{"formula": "CdSnPAs", "sg": "R3m", "case": "(11-20) surface plane, 4.2 Å thick film", "xc": "PET-MAD-S 1.6 (machine-learned potential)", "surface formation energy [J m-2]": 0.5}
{"formula": "MgGeBr6", "sg": "R3", "case": "2D form, 1L", "xc": "SevenNet-0+D3(BJ) (machine-learned potential)", "cleavage energy [J m-2]": 0.1}
{"formula": "Ta2NbC3", "sg": "P-3m1", "case": "(10-10) surface plane, 5.4 Å thick film", "xc": "PBE", "remark": "doubtful: it includes the strain energy of another functional's geometry", "surface formation energy [J m-2]": 3.4}
{"formula": "NiO", "sg": "R-3m", "case": "neutral O monovacancy, supercell of 28 atoms, under oxygen-rich conditions", "xc": "RPBE", "remark": "doubtful: it includes the strain energy of another functional's geometry", "formation enthalpy [eV]": 1.9}
{"formula": "Sc2O3", "case": "slab model of the (0001) surface, t ≈ 7 Å, outermost O atoms replaced with Se", "xc": "HSE03", "calculated bandgap energy [eV]": 0.0}
{"formula": "TaIrSi", "sg": "Pnma", "case": "(010) surface plane, 3.8 Å thick film", "xc": "optB88-vdW", "workfunction [eV]": 5.0}
{"formula": "CoAgAl", "sg": "P3m1", "case": "(11-20) surface plane, 4.2 Å thick film", "xc": "r2SCAN", "average DOS within approximately ±0.2 eV of the Fermi level [states/eV per atom]": 0.604, "spin polarization near the Fermi level [%]": -19.74, "maximum atom-resolved spin moment [Bohr magnetons]": 1.978}
{"formula": "AlTaO4", "sg": "C2/m", "case": "(110) surface plane, 3.6 Å thick film", "xc": "PET-OMat-S (machine-learned potential)", "surface formation energy [J m-2]": 0.7}
{"formula": "Li4Nb3Mn3Te2O16", "sg": "Cm", "case": "neutral Li vacancy (site 2 of 4), 28-atom cell", "xc": "PBE", "remark": "not the ground state", "total spin magnetic moment of the cell [Bohr magnetons]": 15, "maximum atom-resolved spin moment [Bohr magnetons]": 4.009}
{"formula": "SnSi5C6", "sg": "R3", "case": "B atom occupying a C lattice site (site 4 of 4), 1 out of 12", "xc": "GFN1-xTB (tight binding)", "calculated max. energy gap near E_F [eV]": 2.449, "calculated energy gap between occupied and unoccupied states [eV]": 0.000}
{"formula": "SnGe2N4", "sg": "P21/m", "xc": "PBEsol", "remark": "doubtful", "directionally averaged hole effective mass (harmonic mean) [mₑ]": 4.958}
{"formula": "tetragonal ZrAl3", "case": "(100) surface plane, 6.0 Å thick film", "lab value": "ZrAl3 (phase not stated): work function = 3.31 eV (1400 K, approximate)", "xc": "PBE", "workfunction [eV]": 4.3}